gas-phase dissociative electron attachment e⁻ + AuCl(PMe3) → Au(PMe3)⁻ (as loosely held pieces) + Cl by CCSD(T)//ωB97X-D3(BJ) (remark: not checked against measurements) -> thermochemical threshold at 0 K 3.28 eV
HfSiO4 in I41/amd, P on Si's site next to P on Si's site, charge +1, spin 1/2, about C1 symmetry, nucleus: O with 1 P at 1.68 Å and 2 Hf at 2.13 to 2.15 Å, 1.68 Å from the atom with the most spin by r²SCAN on HSE06 geometries (remark: this charge is never the stable one) -> e²qQ/h for ¹⁷O -3.99 MHz, net unpaired spin inside the atomic Voronoi polyhedron 0.166 electrons
a-InGaZnO (In:Ga:Zn = 4:1:1), O atom (bonded to 2 In and 1 Ga; 3.64 Å from the defect) at an O vacancy with one H 2.5 Å away (charge -1; as H on metal; the missing O was bonded to 4 In; the metals nearest to the vacant site are In at 1.9 Å, In at 2.0 Å, In at 2.0 Å, In at 2.4 Å and In at 3.7 Å) by r2SCAN meta-GGA (remark: such values missed their lab check; a learned potential made the glass; the structure isn't a minimum in HSE06; it may ionize in a larger cell; metals trap two of the electrons, and in HSE06 such forms are almost never as stable as charge +1; includes a lasting rearrangement of the glass) -> C_Q (e²qQ/h) of ¹⁷O 5.09 MHz, EFG tensor asymmetry 0.17
ZnO in P63mc, No. 186, wurtzite, uniaxial compression along [0001], all other stress components relaxed by r2SCAN meta-GGA (remark: on a k-mesh that may miss the band edges) -> calculated E_g under 8.8% compression 1.38 eV, calculated E_g under 10% compression 1.40 eV, calculated E_g under 12% compression 1.45 eV
zinc-blende InSb in F-43m, K on In's site by DD-RSH-CAM (remark: a further charge may be stable; this method missed its lab check) -> only stable charge state 0.00 e
interstitial hydrogen in amorphous indium gallium tin oxide (In:Ga:Sn = 4:1:1), sample-averaged by HSE06 + transition-state theory with r²SCAN prefactors (remark: a learned potential made the glass; the activation energy is too high, to judge by measurements on In-Ga-Zn oxides) -> defect diffusivity at 100 °C in charge state +1, as log10(D in cm²/s) -19.5, defect diffusivity at 200 °C in charge state +1, as log10(D in cm²/s) -15.7, defect diffusivity at 300 °C in charge state +1, as log10(D in cm²/s) -13.2, defect diffusivity at 400 °C in charge state +1, as log10(D in cm²/s) -11.4
lone Ag atom adsorbed on Ru(0001) with both in-plane lattice constants expanded by 3% by DFT (PBEsol) (remark: the same calculation in r2SCAN+rVV10 missed its lab check on metal adatoms) -> adatom binding energy relative to the free atom (negative = bound) -2.979 eV
Co(acac)3 adsorbed on Co/Si-terminated CoSi(100) precovered with 1.9 N(CH3)2 per nm², 1.56 nm² cell, acac: acetylacetonate by optB88-vdW//rev-vdW-DF2 (remark: the same calculation in rev-vdW-DF2 missed its lab check on clean surfaces) -> energy of adsorption (negative = exothermic) -1.36 eV, ΔE_ads relative to the clean surface (positive = weaker adsorption) 0.96 eV
fcc Ir Σ3(111)[1-10] symmetric tilt GB (coherent twin) with W solute, occupying Ir lattice sites, 5.21 solutes per nm² by r2SCAN meta-GGA -> closest W-Ir approach 2.70 Å, Bader charge of the W solute 1.35 e, solute-induced expansion normal to the boundary (relative to the clean boundary) 0.02 Å
AlH2Cp adsorbed on Al-terminated Ni2Al3(10-11) by rev-vdW-DF2 (remark: an adsorbate's ring lies on the surface, and has nearly left its metal) -> maximum Al-H bond length within the adsorbate 1.74 Å
beta-Ga2O3 (010) (clean surface), surface O atom (bonded to Mo of the adsorbate; 0.1 Å above the adsorbate-free surface's top heavy atom) beside intact adsorbed MoF6, coverage = 0.73/nm2 by PBEsol ΔSCF on r²SCAN+rVV10 geometries (remark: its lab check passed, but had no case like this; the surface is metastable, as it has a lower form; partly dissociated, with a bond stretched by over 18%; at best metastable, as a reacted form is lower; a bond of the surface opens; less sure, as electrons probably drifted into a level that the hole pulls down) -> O 1s binding energy (referenced to the vacuum level of the adsorbate-free surface, calibrated to one measured line) 537.10 eV, E_B(O 1s) − E_B(substrate O 1s) 0.68 eV
a 3-layer stack of α-In2Se3-type In2S3 (fourfold side down) in AbBcA BcCaB CaAbC stacking, sites lettered from the bottom, anions in capitals by r²SCAN+rVV10 (remark: not checked against measurements) -> size of the electrostatic potential jump across an isolated α-In2Se3-type In2S3 layer strained to this lattice 1.64 V
zincblende GaAs, H-O pair (H_i–O_As), charge +1, spin 1/2, about Cs symmetry, nucleus: As with 4 Ga at 2.45 to 2.46 Å, 2.45 Å from the atom with the most spin by PBEsol on HSE06 geometries (remark: this charge is never the stable one) -> arsenic-75 quadrupolar coupling constant C_Q 16.3 MHz, net unpaired spin inside the atomic Voronoi polyhedron 0.042 electrons
product adduct in the gas-phase ligand-exchange reaction of TaH3(CH3O)2 with AlH3 to give TaH4(CH3O) and AlH2(CH3O), multiplicity: singlet by ωB97X-D3(BJ) -> Ta–O distance (bond broken in the reaction) 2.05 Å, Mayer bond order of the Ta–O bond broken in the reaction 0.61, Al–H distance (bond broken in the reaction) 1.68 Å, Mayer bond order of the Al–H bond broken in the reaction 0.57, distance between the Ta and H atoms that become bonded in the reaction 2.00 Å, MBO of the Ta–H bond that forms in the reaction 0.37
a-InGaZnO (In:Ga:Zn = 2:3:1), Ga atom (with a share of the trapped electrons; neighbours O at 1.85, 1.94 and 2.00 Å; nearest metal Ga at 2.47 Å; 0.93 Å from the defect) at an O vacancy (charge 0; the missing O was bonded to 2 Ga and 1 Zn; nearest metals Ga at 0.9 Å, Ga at 2.0 Å, Zn at 2.2 Å, Zn at 2.9 Å and Ga at 3.2 Å) by HSE06 ΔSCF on r²SCAN geometries (remark: not checked against measurements; a learned potential made the glass; includes a lasting rearrangement of the glass) -> E_B(Ga 2p) − ⟨E_B(Ga 2p, defect-free film)⟩ -0.10 eV
a-InGaZnO (In:Ga:Zn = 1:3:6), Zn atom (bonded to 3 O; to 4 O without the defect; 1.77 Å from the defect) at an O vacancy (charge 0; the missing O was bonded to 4 Zn; nearest metals Zn at 1.6 Å, Zn at 1.8 Å, Zn at 1.8 Å, Zn at 2.9 Å and Zn at 3.1 Å) by r2SCAN meta-GGA (remark: not checked against measurements; a learned potential made the glass; with the core hole its sign may differ) -> Zn 1s BE shift (initial state only) vs. mean Zn BE of the defect-free film 0.98 eV, Zn 1s binding energy shift without final-state effects, relative to the same atom in the absence of the defect 0.67 eV